First-principles data

Formula & Symmetry & System & Method & Result \\
\hline
Co2PtNi2 & R-3m & (10-11) surface, 4.4 Å film & PBEsol+DMFT & maximum PM-phase persistent d-shell moment 1.676 Bohr magnetons; largest instantaneous d-shell magnetic moment 1.910 Bohr magnetons; quasi-particle mass in units of the bare band mass 4.258 \\
LaRuIrB2 & I-4m2 & (100) slab, film thickness 3.9 Å & PBEsol+DMFT & maximum PM-phase persistent d-shell moment 0.066 Bohr magnetons; largest instantaneous d-shell magnetic moment 1.484 Bohr magnetons; quasi-particle mass in units of the bare band mass 1.046 \\
manganese aluminum & Pm-3m & substitutional Rh impurity at the Al site, on 1 of 16 sublattice sites & PBEsol+DMFT & maximum PM-phase persistent d-shell moment 2.723 Bohr magnetons; largest instantaneous d-shell magnetic moment 3.077 Bohr magnetons \\
MnPd5Bi & P4/mmm & neutral Mn vacancy, 28-atom cell & PBEsol+DMFT & maximum PM-phase persistent d-shell moment 4.201 Bohr magnetons; largest instantaneous d-shell magnetic moment 4.272 Bohr magnetons \\